First-principles data

C atom occupying an interstitial site at the asymmetric Σ23 (5 -14 3)/(-5 -13 6) interface between bcc Mo grains misoriented by 40.5°, site at rank 17 of 82 in descending stability according to a machine-learned interatomic potential, solute atoms per area 0.66 nm⁻² / r2SCAN + Landauer transport (remark: this method missed its lab check on pure metals' clean boundaries) / specific resistance added to the clean boundary's 0.066 fΩ m² / specific resistance 0.994 fΩ m² / mean electron reflection probability (incident from the (5 -14 3) grain) 55.1 % / mean electron reflection probability (incident from the (-5 -13 6) grain) 54.4 % / Landauer conductance per area 0.5510 ×10¹⁵ S/m²
Sc at the (10-11)[1-210] symmetric tilt grain boundary in hcp Ru, substituting for Ru, 1.52 solute atoms per nm² / LAK + Landauer transport (remark: the same calculation in r2SCAN missed its lab check on pure metals' clean boundaries; may not be converged) / specific resistance added to the clean boundary's 0.153 fΩ m² / specific resistance 0.441 fΩ m² / mean electron reflection probability 41.8 % / Landauer conductance per area 0.9478 ×10¹⁵ S/m²
F solute at the fcc Cu Σ3 (111)[1-10] STGB (coherent twin), substitutional at Cu site, 3.01 solute atoms/nm² / r2SCAN + Landauer transport (remark: this method missed its lab check on pure metals' clean boundaries; the solute hardly binds there; the solute's site lies off the boundary plane; may not be converged) / specific resistance added to the clean boundary's 0.325 fΩ m² / specific resistance 0.351 fΩ m² / mean electron reflection probability 28.1 % / Landauer conductance per area 0.8018 ×10¹⁵ S/m²